Computed values

BEEF-vdW on rescaled rev-vdW-DF2 geometries predicts that a substitutional S atom in the top layer of Mo(100) (remark: the same calculation in rev-vdW-DF2 missed its lab check on pure metals; run without spin, though it may be magnetic; metastable, as the impurity lies lower away from the site) has a substitution energy (S taken from gaseous H2S minus H2, Mo returned to solid Mo) of -1.92 eV and a segregation energy (from the like site 4.6 Å deep, negative if this site is favored) of -3.76 eV.

r2SCAN+rVV10 on rescaled rev-vdW-DF2 geometries predicts that W in place of one Si atom in the top plane of the Mo/Si-terminated tetragonal MoSi2(110) surface (remark: the same calculation in rev-vdW-DF2 missed its lab check on pure metals) has a substitution energy (W taken from solid W, Si returned to solid Si) of 1.21 eV and a segregation energy (from the like site 4.5 Å deep, negative if this site is favored) of -2.29 eV.

RPBE on rescaled rev-vdW-DF2 geometries gives iodine incorporated at one Si lattice site 4.6 Å beneath the NiSi2(111) surface (Si-terminated) (remark: the same calculation in rev-vdW-DF2 missed its lab check on pure metals) a substitution energy (I taken from gaseous HI minus ½ H2, Si returned to solid Si) of 4.36 eV.

rev-vdW-DF2 predicts that a single Cu-for-Ni substitution 0.2 Å under the mixed Al–Ni termination of NiAl(110) (remark: this method missed its lab check on pure metals) has a substitution energy (Cu taken from solid Cu, Ni returned to ferromagnetic solid Ni) of 0.46 eV and a segregation energy (from the like site 4.2 Å deep, negative if this site is favored) of -0.39 eV.

rev-vdW-DF2 gives stepped Rh(211) with one Rh atom at a depth of 2.2 Å replaced by Pt (remark: this method missed its lab check on pure metals) a substitution energy (Pt taken from solid Pt, Rh returned to solid Rh) of -0.04 eV and a segregation energy (from the like site 4.5 Å deep, negative if this site is favored) of 0.01 eV.

RPBE on rescaled rev-vdW-DF2 geometries predicts that arsenic replacing one titanium atom 4.6 Å below the C54 TiSi2(131) surface terminated by silicon and titanium (shortest axis a, longest axis c) (remark: the same calculation in rev-vdW-DF2 missed its lab check on pure metals) has a substitution energy (As taken from gaseous AsH3 minus 3/2 H2, Ti returned to solid Ti) of 3.52 eV.

BEEF-vdW on rescaled rev-vdW-DF2 geometries predicts that Ga_Ni in NiSi(111) (Ni/Si-terminated, site depth 1.7 Å) (lattice constants ordered b < a < c) (remark: the same calculation in rev-vdW-DF2 missed its lab check on pure metals; metastable, as the impurity lies lower away from the site) has a substitution energy (Ga taken from gaseous GaH3 minus 3/2 H2, Ni returned to ferromagnetic solid Ni) of 0.47 eV and a segregation energy (from the like site 4.0 Å deep, negative if this site is favored) of -0.47 eV.

BEEF-vdW on rescaled rev-vdW-DF2 geometries gives Al-terminated RuAl(100) with one Ru atom 4.3 Å below the surface replaced by Ta (remark: the same calculation in rev-vdW-DF2 missed its lab check on pure metals) a substitution energy (Ta taken from solid Ta, Ru returned to solid Ru) of 0.50 eV.

r2SCAN+rVV10 on rescaled rev-vdW-DF2 geometries predicts that substitutional Ge at a site 3.7 Å below the Cu(110) surface (remark: the same calculation in rev-vdW-DF2 missed its lab check on pure metals) has a substitution energy (Ge taken from solid Ge, Cu returned to solid Cu) of 0.03 eV.

r2SCAN+rVV10 on rescaled rev-vdW-DF2 geometries gives F_Co in CoSi2(110) (Co/Si-terminated, site depth 3.8 Å) (relaxed F position: off-site) (remark: the same calculation in rev-vdW-DF2 missed its lab check on pure metals) a substitution energy (F taken from gaseous HF minus ½ H2, Co returned to ferromagnetic solid Co) of 2.34 eV.

RPBE on rescaled rev-vdW-DF2 geometries predicts that stepped Ru(10-15) with one Ru atom at a depth of 0.8 Å replaced by P (remark: the same calculation in rev-vdW-DF2 missed its lab check on pure metals) has a substitution energy (P taken from gaseous PH3 minus 3/2 H2, Ru returned to solid Ru) of -1.01 eV and a segregation energy (from the like site 3.9 Å deep, negative if this site is favored) of -1.68 eV.

r2SCAN+rVV10 on rescaled rev-vdW-DF2 geometries gives the Al-terminated Al3Ta(110) slab with one Br atom substituted for Al in its uppermost atomic plane (relaxed Br position: off-site) (remark: the same calculation in rev-vdW-DF2 missed its lab check on pure metals) a substitution energy (Br taken from gaseous HBr minus ½ H2, Al returned to solid Al) of -0.25 eV and a segregation energy (from the like site 5.3 Å deep, negative if this site is favored) of -4.52 eV.

RPBE on rescaled rev-vdW-DF2 geometries gives Ni in place of one Al atom 2.1 Å below the Al/Co-terminated CoAl(110) surface (remark: the same calculation in rev-vdW-DF2 missed its lab check on pure metals; magnetic, but relaxed without spin) a substitution energy (Ni taken from ferromagnetic solid Ni, Al returned to solid Al) of 1.63 eV and a segregation energy (from the like site 4.1 Å deep, negative if this site is favored) of -0.09 eV.